1. WReS2Se2 in P-6m2: PBE+D3(BJ) lattice constant a 3.150 Å, lattice constant c 12.63 Å, density 9.054 g/cm³, mean distance to the nearest neighbour 2.472 Å, shortest distance from W to its first shell of neighbours 2.409 Å, longest distance from W to its first shell of neighbours 2.409 Å
2. Sc3Al2BN6 in P3m1: PBE lattice constant a 3.263 Å, lattice constant c 15.54 Å, density 3.289 g/cm³, mean distance to the nearest neighbour 1.880 Å
3. Pd6AlBBi in P-6, uniaxial strain ε = -1.2% along [0001]: r2SCAN lattice constant a 7.098 Å, lattice constant c 3.094 Å, density 10.89 g/cm³, mean distance to the nearest neighbour 2.412 Å, shortest distance from Pd to its first shell of neighbours 2.231 Å, longest distance from Pd to its first shell of neighbours 2.493 Å
4. BaNiSTe in Pmm2: PBEsol lattice constant a 4.518 Å, lattice constant b 4.677 Å, lattice constant c 9.339 Å, density 5.986 g/cm³, mean distance to the nearest neighbour 2.609 Å, shortest distance from Te to its first shell of neighbours 2.469 Å
5. MgHfTiO5 in Amm2, (100) in-plane biaxial strain of -2%: PBEsol lattice constant a 10.34 Å, lattice constant b 3.779 Å, lattice constant c 9.796 Å, density 5.738 g/cm³, mean distance to the nearest neighbour 1.930 Å, shortest distance from Ti to its first shell of neighbours 1.788 Å
6. CrTiNbN3 in P3m1, (0001) in-plane biaxial strain of -2%: PBEsol lattice constant a 2.944 Å, lattice constant c 7.375 Å, density 7.042 g/cm³, mean distance to the nearest neighbour 2.071 Å, shortest distance from N to its first shell of neighbours 2.030 Å, longest distance from N to its first shell of neighbours 2.184 Å
7. Sn2SSe3 in P3m1: PBE+D3(BJ) lattice constant a 3.793 Å, lattice constant c 11.89 Å, density 5.678 g/cm³, mean distance to the nearest neighbour 2.683 Å
8. Ga2AsSb in P-4m2, under 1 GPa: PBE lattice constant a 5.282 Å, lattice constant c 3.075 Å, density 6.504 g/cm³, mean distance to the nearest neighbour 2.727 Å, shortest distance from Sb to its first shell of neighbours 2.829 Å, longest distance from Sb to its first shell of neighbours 3.351 Å
9. Hf2ZrSe3Te3 in P3m1, (0001) in-plane biaxial strain of +1%: PBE+D3(BJ) lattice constant a 3.838 Å, lattice constant c 19.04 Å, density 7.301 g/cm³, mean distance to the nearest neighbour 2.747 Å, shortest distance from Te to its first shell of neighbours 2.889 Å, longest distance from Te to its first shell of neighbours 2.908 Å
10. Sc2InAlN4 in Cm: PBE lattice constant a 10.50 Å, lattice constant b 3.163 Å, lattice constant c 5.460 Å, density 5.342 g/cm³, mean distance to the nearest neighbour 2.173 Å, β of the conventional cell 99.49 °
11. PtNiSi2 in Pmn21, +1.5% uniaxial strain along [010]: PBE lattice constant a 3.492 Å, lattice constant b 5.485 Å, lattice constant c 5.823 Å, density 9.230 g/cm³, mean distance to the nearest neighbour 2.368 Å, shortest distance from Ni to its first shell of neighbours 2.367 Å
12. GaAl5N3P3 in Cm, (001) in-plane biaxial strain of -1%: PBEsol lattice constant a 12.42 Å, lattice constant b 3.443 Å, lattice constant c 8.593 Å, density 3.212 g/cm³, mean distance to the nearest neighbour 2.051 Å, shortest distance from P to its first shell of neighbours 2.229 Å
13. BiSb3Se3Te3, freestanding sheet, +1% in-plane uniaxial strain perpendicular to the shortest lattice vector: PBEsol lattice constant a 4.135 Å, lattice constant b 7.255 Å, mean distance to the nearest neighbour 2.860 Å, height between the outermost atoms 7.319 Å, shortest distance from Se to its first shell of neighbours 2.710 Å, longest distance from Se to its first shell of neighbours 2.888 Å
14. Ba2SbPO6 in Fm-3m: PBE lattice constant a 8.157 Å, density 6.406 g/cm³, mean distance to the nearest neighbour 2.052 Å
15. CdI2-type HfSe2, (0001) in-plane biaxial strain of -2%: PBE+D3(BJ) lattice constant a 3.641 Å, lattice constant c 6.110 Å, density 7.962 g/cm³, mean distance to the nearest neighbour 2.654 Å, shortest distance from Se to its first shell of neighbours 2.654 Å, longest distance from Se to its first shell of neighbours 2.654 Å; vs experiment: unstrained HfSe2 (C6, P-3m1): a = 3.733, c = 6.146 Å; unstrained HfSe2 (P-3m1): density 7.46 g/cm³
16. matlockite-type LaOCl, (001) in-plane biaxial strain of +3%: PBE lattice constant a 4.253 Å, lattice constant c 6.744 Å, density 5.182 g/cm³, mean distance to the nearest neighbour 2.643 Å, shortest distance from O to its first shell of neighbours 2.419 Å, longest distance from O to its first shell of neighbours 2.419 Å; vs experiment: unstrained LaOCl (P4/nmm): a = 4.12, c = 6.882 Å (298 K, X-ray powder diffraction), density 5.41 g/cm³